Simulation summary

HfZrTaTe6 (space group No. 156) by v2-sregTM -> near-Fermi-level density of states (DOS, window half-width ≈ 0.2 eV) 0.438 states/eV per atom
TiMoSnS6 (space group No. 146) by r2SCAN+rVV10 -> formation energy per atom -0.9 eV/atom
LaRu2Zn2C (space group No. 123) by HSE12 -> C33 231.7 GPa, C44 77.36 GPa, ν_VRH 0.244, longitudinal wave speed c_L in a polycrystal 5.795 km s⁻¹, transverse acoustic velocity v_T in polycrystalline form 3.371 km s⁻¹, elastic-constant Debye temperature T_D 444.5 K
TiNb15 (space group Pm-3m) by PET-OMAD-S (machine-learned potential) -> formation energy per atom 0.0 eV/atom
Y2FeC2 (space group No. 12) by PET-OMat-S (machine-learned potential) -> minimum optical phonon frequency ω_min at the Γ point (imaginary modes negative) 126.8 1/cm
Hf3Pt2NiSi3 (space group P3m1) by DFT (PBEsol) -> calculated E_gap 0.9 eV
TaV3Cu4 (space group No. 25) by DFT (PBEsol) -> formation energy per atom 0.1 eV/atom
L12 TiPd3, -3% biaxial (111) strain at constant perpendicular cell length by r2SCAN meta-GGA -> average nearest-neighbor distance 2.674 angstrom, shortest Ti–neighbor distance in the first coordination shell 2.674 angstrom, maximum first-shell bond length around titanium 2.729 angstrom
C3H5AuClN (space group No. 11) by HSE06+D3(BJ) -> formation energy per atom -0.1 eV/atom
Al2B3N4As (space group No. 44) by SevenNet-l3i5 (machine-learned potential) (remark: doubtful: it includes the strain energy of another functional's geometry) -> formation energy per atom -0.6 eV/atom
C4H10N2O2 (space group No. 62), (100) biaxial strain, ε = +0.8% by r2SCAN+D4 -> harmonic average of the effective mass of holes over crystal directions 3.237 m₀, ΔE vs. the undeformed cell 0.155 meV atom⁻¹, mean in-plane stress σ_∥ (positive = tensile) 0.361 GPa
Mo3Cr2 (space group No. 123) by r2SCAN meta-GGA -> near-Fermi-level density of states (DOS, window half-width ≈ 0.2 eV) 0.560 states/eV per atom
Cu3TaS3Te (space group No. 160) by r2SCAN meta-GGA -> volume 22 Å³ per atom
ordered Si0.5Sn0.5 (space group No. 156) by evGW0@PBEsol -> calculated E_gap 0.7 eV
Ti2Si2MoC5 (space group No. 156), P3m1 atomic arrangement with 0% mixed pairs by PET-MAD-S 1.6 (machine-learned potential) -> volume 12 Å³ per atom
Ba2CuAg3O4 (space group No. 12), +2.4% biaxial (001) strain at constant perpendicular cell length by DFT (PBEsol) -> harmonic average of the effective mass of holes over crystal directions 0.762 m₀, ΔE vs. the undeformed cell 9.661 meV atom⁻¹, mean in-plane stress σ_∥ (positive = tensile) 3.717 GPa
Ga6BAs7 (space group R3m), on the lattice of Al6BAs7 by GW (G0W0 from r2SCAN) -> calculated direct band gap 0.657 eV
CaPt2GaPb (space group No. 129) by DFT (PBEsol) -> bulk modulus B 96 GPa
Ag2ZnAlTe4 (space group Fmm2) by r2SCAN meta-GGA -> theoretical density 5.625 g/cm³, average nearest-neighbor distance 2.670 angstrom
V2MoSe6 (space group P1), P1 order by r2SCAN+D3(BJ) -> theoretical density 6.072 g/cm³, average nearest-neighbor distance 2.410 angstrom, lattice parameter a 6.646 angstrom, b lattice parameter 7.496 angstrom, c-axis lattice parameter 8.105 angstrom
Mn2N (space group No. 162), parallel spin alignment by DFT (PBEsol) -> lattice parameter a 4.708 angstrom, c-axis lattice parameter 4.332 angstrom, theoretical density 7.422 g/cm³, average nearest-neighbor distance 1.908 angstrom; vs experimental value: Mn2N (phase not stated): density = 6.51 g/cm³ (X-ray)
Li2AgAsSeS3 (space group Cm), -1.2% biaxial strain in the (100) plane by HSE06 hybrid DFT -> calculated direct band gap 2.797 eV, ΔE vs. the undeformed cell 1.580 meV atom⁻¹, mean in-plane stress σ_∥ (positive = tensile) -0.880 GPa
La2YCu3O6 (space group No. 12), (001) biaxial strain, ε = +1.5% by DFT (PBEsol) -> lattice parameter a 15.82 angstrom, b lattice parameter 3.767 angstrom, c-axis lattice parameter 6.918 angstrom, theoretical density 5.330 g/cm³, average nearest-neighbor distance 1.940 angstrom, shortest O–neighbor distance in the first coordination shell 1.797 angstrom
Ru2Ta2C3 (space group No. 12) by HSE03 -> calculated E_gap 0.0 eV
Kr (space group No. 225) by rVV10 -> median energy of optical transitions 12.00 eV
ZrTiWTe6 (space group No. 149) by mTASK -> near-Fermi-level density of states (DOS, window half-width ≈ 0.4 eV) 0.525 states/eV per atom
BaCaCdSb2 (space group No. 36), +3% strain applied along the [100] axis by PET-OMAD-S (machine-learned potential) -> volume 32 Å³ per atom
Mg7Ga (space group No. 187), fixed Mg7Sn cell by MACE-MPA-0 (machine-learned potential) -> C44 13.35 GPa, ν_VRH 0.293, longitudinal wave speed c_L in a polycrystal 4.804 km s⁻¹, transverse acoustic velocity v_T in polycrystalline form 2.601 km s⁻¹, elastic-constant Debye temperature T_D 304.1 K
Na6FeS4 (space group No. 186) by PET-OMat-S (machine-learned potential) -> volume 22 Å³ per atom
BaCaV2O7 (space group C2) by optB88-vdW -> calculated direct band gap 3.558 eV
XeF2 (space group No. 139), +0.75% strain applied along the [001] axis by rVV10 -> harmonic average of the effective mass of holes over crystal directions 1.406 m₀, ΔE vs. the undeformed cell 0.173 meV atom⁻¹, σ (uniaxial, tension positive) 0.342 GPa
V5In4 (space group No. 139) by optB88-vdW -> calculated E_gap 0.0 eV